Al [Fm-3m], in tension along [221], other stresses relaxed by r2SCAN → distance between the Al-Al neighbours that the load stretches most (at 0% tensile strain) 2.820 Å, distance between the Al-Al neighbours that the load stretches most (at 1% tensile strain) 2.845 Å, distance between the Al-Al neighbours that the load stretches most (at 2.5% tensile strain) 2.883 Å, distance between the Al-Al neighbours that the load stretches most (at 5% tensile strain) 2.949 Å, distance between the Al-Al neighbours that the load stretches most (at 7.5% tensile strain) 3.019 Å, distance between the Al-Al neighbours that the load stretches most (at 10% tensile strain) 3.096 Å
amorphous InGaZnO4 with a surface OH density of 6.9 nm⁻², surface O atom (bonded to H and Ga, and to Ti of the adsorbate; 0.9 Å below the adsorbate-free surface's top heavy atom) beside intact adsorbed Ti(NMe2)4, surface coverage 0.86 nm⁻² by r2SCAN ΔSCF on r2SCAN+rVV10 geometries (remark: its lab check passed, but had no case like this; one small patch, and a learned potential made the glass; the surface is metastable, as it has a lower form) → core-level O 1s binding energy (from the vacuum level of the adsorbate-free surface, calibrated to one measured line) 536.12 eV, core-level O 1s binding-energy shift (relative to the substrate's own line) 1.57 eV, initial-state part of the O 1s shift (relative to the substrate's own line) 0.54 eV, final-state (screening) part of the O 1s shift (relative to the substrate's own line) 1.03 eV